1. tetragonal (P42/nmc) Hf0.5Zr0.5O2 with Si on 6.25% of the cation sites, clamped to the polar phase's (111) plane at -2% biaxial strain, in its own lowest orientation, one quasi-random Hf15Zr15Si2O64 cell: LDA (remark: the same calculation in r2SCAN+rVV10 missed its lab check; the tetragonal cell is distorted, and is tetragonal only on average) total energy difference with respect to the Pca2_1 ferroelectric film -62.0 meV per formula unit
2. adlayer of MoCp on Mo(321), surface cell area 1.67 nm²: rev-vdW-DF2 (remark: not checked against measurements; at best metastable in rev-vdW-DF2; a forced packing, past saturation) E$_{form}$ per adsorbate (mean, 5.4 nm⁻², reference states Mo(s), CH$_4$(g), H$_2$(g)) 5.98 eV
3. Al-doped polar orthorhombic HfO$_2$ (Pca2₁) with Al on 6.25% of cation sites and charge-compensating vacancies on 1.56% of O sites, 0 GPa, one Hf$_{30}$Al$_2$O$_{63}$ quasirandom supercell, spatially uniform +P to −P switching, tetragonal pathway: PBEsol (remark: not checked against measurements; the tetragonal structure is distorted) ferroelectric switching barrier 56.1 meV per formula unit, ΔE between final and initial polarization states, E$_{final}$ − E$_{initial}$, with dopants kept on their original sites 34.3 meV per formula unit, P$_s$ along c (ΔP/2) 45.4 μC cm⁻²
4. zero-bias (short-circuit) FE-ZrO$_2$(001) (Pca2_1) capacitor with two VO$_2$-terminated SrVO$_3$(001) contacts, 8 cation planes thick, cubic perovskite SrVO3 strained to fit the film, abrupt single-domain model, polarization counted from cubic fluorite: r²SCAN+rVV10 (remark: not checked against measurements; the electrode is strained by up to 6.3%; an electrode reconstructed) out-of-plane polarisation at the film centre normalised to the bulk value 126 %